Calculated properties

- W at the coherent twin boundary of a Σ3 (111)[11̄0] symmetric tilt bicrystal of fcc Rh, boundary loaded with 1.33 solute atoms per nm²: RPBE (remark: the same calculation in r2SCAN missed its lab check) energy change on moving the solute from its most stable bulk Rh site to the most stable segregation site (negative if bound) -0.05 eV
- conversion of adsorbed CpIr(cod) into adsorbed CpIr(cyclo[CCH₂CH₂CHCHCH₂CH₂CH]) plus adsorbed H on iridium (100), cod: 1,5-cyclooctadiene: harmonic transition-state theory on rev-vdW-DF2 (remark: this method missed its lab check on barriers) log10 of the rate constant of the forward reaction in s⁻¹ at 200 °C 5.7, log10 of the rate constant of the forward reaction in s⁻¹ at 300 °C 7.0, log10 of the rate constant of the forward reaction in s⁻¹ at 400 °C 7.9, log₁₀ of the surface reaction probability per collision from the gas phase at 300 °C 0.0
- Si/Ti-terminated Ti₅Si₃(0001) with adsorbed SiF₃CH₃: rev-vdW-DF2 (remark: the program warned about an electronic state) zero-point energy change on adsorption (ΔZPE) -0.02 eV, net Bader charge of the adsorbate -1.18 e, adsorption-induced work function shift Δφ for a surface area of 1.44 nm² per adsorbate 0.01 eV, highest unscaled harmonic adsorbate frequency ω_max 3056 cm-1
- amorphous Ta3N5, reaction Ta-N + NH3 → Ta-NH2 + H-N of one molecule with one Ta-N bond, at one 2.2 Å bond picked for a low transition state and for a low product, with the attacked Ta bonded to 6 N, and the leaving N to 3 Ta at angles of 94° and 172° to the bond: r²SCAN on r²SCAN+rVV10 geometries (remark: the same calculation in r2SCAN+rVV10 missed its lab check on reaction energies; a learned potential made the glass; other bonds change too; the search is unsure in glasses with a metal; the attacked bond doesn't fully break) energy change on reaction, starting from the free gas and the gas-free glass (negative when favoured) -0.29 eV
- 4H-SiC in P63mc, Cl on C's site next to interstitial O, 4H polytype, charge +3, on the C site with 4 Si at 1.88 to 1.90 Å, atom: C with 1 O at 1.43 Å and 3 Si at 1.81 to 1.88 Å, 1.4 Å from the defect: r²SCAN ΔSCF (remark: such values missed their lab check) C 1s core-level shift relative to the same site in the perfect crystal 2.36 eV, C 1s core-level shift with respect to the site-averaged pristine bulk value 2.34 eV, initial-state contribution to the C 1s core-level shift relative to the same site in the perfect crystal 2.16 eV, core-hole screening component of the carbon 1s XPS chemical shift vs. the same crystallographic site in the defect-free crystal 0.20 eV
- SiBrCl* dissociation into SiCl* + Br* on ScSi(010) (Sc/Si termination, c < a < b setting): rev-vdW-DF2 (remark: not checked against measurements; a bond is so stretched that an adsorbate may be little more than its pieces) reaction energy for separately adsorbed reactants and products -1.17 eV
- fluorinated m-HfO₂(1̄11) at a coverage of 18.3 F atoms nm⁻², W atom (bonded to 6 F) of intact adsorbed WF6, surface concentration Γ = 0.76 nm⁻²: HSE06 ΔSCF on r²SCAN+rVV10 geometries (remark: not checked against measurements; the surface is metastable, as it has a lower form; a bond of the surface opens; less sure, as electrons probably drifted into a level that the hole pulls down; less sure for a transition metal in a compound) W 4f7/2 binding energy shift relative to W bonded to 6 F in gas-phase WF₆ -0.08 eV
- In-Ga-Zn oxide (amorphous, 1:1:4 metal atomic ratio), Zn atom (bonded to 5 O at 1.99 to 2.25 Å), no defects, quench #6: r²SCAN with semicore states (remark: such values missed their lab check; a learned potential made the glass) ⁶⁷Zn NMR quadrupolar coupling parameter C_Q -12.3 MHz